With r2SCAN, we obtain for B4O7Tl2 (space group P-1) a calculated minimum direct band gap of 3.67 eV and a calculated SOC-corrected band gap of 3.41 eV. With HSE06, we obtain for K3O6SbSr2 (space group C2/m) a calculated minimum direct band gap of 4.01 eV, a calculated SOC-corrected band gap of 4.01 eV and a calculated direct gap E_g,dir with spin-orbit coupling included of 4.01 eV. With HSE06, we obtain for Mg(H2PO4)2·2H2O (space group P21/c) a calculated minimum direct band gap of 7.70 eV and a calculated SOC-corrected band gap of 7.66 eV. Calculations on BiEu2Na3Sb2Sr (space group Amm2) with HSE06 yield a calculated minimum direct band gap of 1.16 eV. Calculations on O5PdSr2Zn (space group Cmc21) with HSE06 yield a calculated minimum direct band gap of 2.41 eV and a calculated SOC-corrected band gap of 1.92 eV. With HSE06, we obtain for AgBrCdTe (space group R3m) a calculated minimum direct band gap of 1.72 eV, a calculated SOC-corrected band gap of 1.43 eV and a calculated direct gap E_g,dir with spin-orbit coupling included of 1.43 eV. With r2SCAN, we obtain for RaAlSi5O2N7 (space group P1) a calculated minimum direct band gap of 5.00 eV and a calculated SOC-corrected band gap of 4.37 eV. Calculations on Sb2TeSe2 (space group R-3m) with HSE06 yield a calculated minimum direct band gap of 0.76 eV, a calculated SOC-corrected band gap of 0.51 eV and a calculated direct gap E_g,dir with spin-orbit coupling included of 0.51 eV. Calculations on Cl6KNp (space group P-31c) with HSE06 yield a calculated minimum direct band gap of 2.72 eV. With HSE06, we obtain for I8Na6Sr (space group Fm-3m) a calculated minimum direct band gap of 4.78 eV, a calculated SOC-corrected band gap of 4.41 eV and a calculated direct gap E_g,dir with spin-orbit coupling included of 4.41 eV. With HSE06, we obtain for Ba2TaWO6 (space group Fm-3m) a calculated minimum direct band gap of 1.36 eV. Calculations on Ba2CaCoFe2F14 (space group C2/c) with HSE06 yield a calculated minimum direct band gap of 4.21 eV.